Within HSE06, NiAl(001) film on GaAs(001) substrate, Be on the Ga site at the interface (1.56×10¹⁴ cm⁻²) (remark: a coarse k-mesh; a lone dopant may differ; an idealized interface; the same calculation in r2SCAN failed its lab check on Si and Ge) is found to have a change in n-type Schottky barrier height (doped − undoped) of 0.41 eV. Within r2SCAN+rVV10, the Ta(110)–single-layer h-BN interface is found to have an unrelaxed work of adhesion of 0.333 J m-2, an interface distance d of 3.785 angstrom, a contact work function of 4.981 eV and a change in E_vac after adding the 2D layer of -0.803 eV. Within r2SCAN+rVV10, a Pd(111)/SrF2(110) stack is found to have an interface spacing of 2.59 angstrom. the YAg/ZnO(0001) contact was studied in r2SCAN with HSE06 band edges (remark: this method failed its lab check), where its n-SBH equals -0.24 eV and its p-SBH equals 2.74 eV. a SrN2O6(100) [Pa-3]/MoO3(100) [Pnma] heterostructure was studied in r2SCAN+rVV10 with HSE06 band edges, where its valence band discontinuity ΔEv (positive if higher in SrN2O6) equals 0.42 eV and its conduction band discontinuity ΔEc (positive if higher in SrN2O6) equals 2.99 eV. F-43m CdS(111)A on F-43m GaAs(111)B, fit 3 was studied in HSE06 (remark: not checked against measurements), where its valence band discontinuity ΔEv (positive if higher in CdS) equals -1.84 eV and its conduction band discontinuity ΔEc (positive if higher in CdS) equals -1.07 eV. an Ag(111)/MgWO4(−111) stack was studied in r2SCAN+rVV10 (remark: this method failed a lab check: a work of adhesion's change between two substrates), where its ideal work of separation (W_sep) equals 0.55 J m-2, its W_adh (upper limit 2 × metal surface energy) equals 0.55 J m-2 and its contact angle (CA) equals 124 °. Within r2SCAN, the a-ZrO2–crystalline NiRe interface, with 7 interfacial O atoms per nm² (remark: a learned potential made the glass) is found to have a vacuum work function of the electrode cleaved from the insulator of 6.098 eV and an unrelaxed W_sep of 2.722 J m-2. Fd-3m Si(111) on Pnma SrY2O4(001) was studied in r2SCAN+rVV10, where its minimum atom–atom distance between film and substrate equals 1.68 angstrom. Within r2SCAN+rVV10 with HSE06 band edges, monolayer InSe stacked on monolayer GeH (remark: this method failed a lab check: barrier for holes) is found to have a valence band discontinuity ΔEv (positive if higher in GeH) of 1.347 eV. Within r2SCAN+rVV10, P4/mbm Nb3B2(110) on Pnma YF3(010) (remark: this method failed a lab check: work of separation) is found to have a separation work of 0.99 J m-2. Within r2SCAN+rVV10, NaO(10-10) [P-62m] covered by Cu2SiSe3(010) [Cc] is found to have a separation work of 1.47 J m-2, a minimum atom–atom distance between film and substrate of 1.59 angstrom and an interface dipole potential of 1.48 eV.